Computed values

Task: estimate the MACE-MPA-0 (machine-learned potential) result for HfTiGe2O8 [I-4m2].
Answer: enthalpy of formation -2.53 eV/atom

Task: estimate the DFT-PBE result for NaCu7O4 [C2/m].
Answer: enthalpy of formation -0.50 eV/atom

Task: estimate the DFT-r2SCAN result for GeV7C7Sn [P3m1] (remark: doubtful: it includes the strain energy of another functional's geometry).
Answer: enthalpy of formation 0.12 eV/atom

Experimentally, SnO2 (P42/mnm) has a formation enthalpy of -138.8 kcal/mol (rutile).
Task: estimate the DFT-PBE result for tetragonal rutile SnO2 (remark: doubtful: it includes the strain energy of another functional's geometry).
Answer: enthalpy of formation -1.42 eV/atom

Task: estimate the MACE-MPA-0 (machine-learned potential) result for orthorhombic Zr3Pb2CaO9 [Amm2, orthorhombic].
Answer: enthalpy of formation -2.82 eV/atom

Task: estimate the DFT-PBE result for tetragonal Ti2LaKO6 [P4/mmm, tetragonal] (remark: doubtful: it includes the strain energy of another functional's geometry).
Answer: enthalpy of formation -3.00 eV/atom

Q: What does DFT-PBEsol give for CuPt-ordered Al0.5Ga0.5As [R3m, rhombohedral]?
A: The enthalpy of formation is -0.37 eV/atom.

Task: estimate the DFT-PBEsol result for trigonal TiHf2C3 [P-3m1, trigonal].
Answer: enthalpy of formation -0.96 eV/atom

Task: estimate the PBE+D3(BJ) result for rhombohedral InGaPBi [R3m, rhombohedral].
Answer: enthalpy of formation -0.07 eV/atom

Q: What does MACE-MPA-0 (machine-learned potential) give for cubic CuO2 [Fd-3m, cubic]?
A: The enthalpy of formation is -0.23 eV/atom.

Task: estimate the DFT-PBE result for Cu2GaAlO4 [P-3m1].
Answer: enthalpy of formation -1.69 eV/atom

Task: estimate the rev-vdW-DF2 result for TaWAl [P-6m2].
Answer: enthalpy of formation 0.21 eV/atom

Task: estimate the DFT-PBEsol result for IrTe2 [Pnnm].
Answer: enthalpy of formation -0.22 eV/atom

Task: estimate the DFT-PBEsol result for tetragonal Pd2BaPSb [P4mm, tetragonal] (remark: doubtful: it includes the strain energy of another functional's geometry).
Answer: enthalpy of formation -0.75 eV/atom

Q: What does DFT (LDA) give for CoPt2NiAl4 [Pm]?
A: The enthalpy of formation is -0.71 eV/atom.

Q: What does DFT-PBE give for rhombohedral In2Sc2YN5 [R3m, rhombohedral]?
A: The enthalpy of formation is -0.95 eV/atom.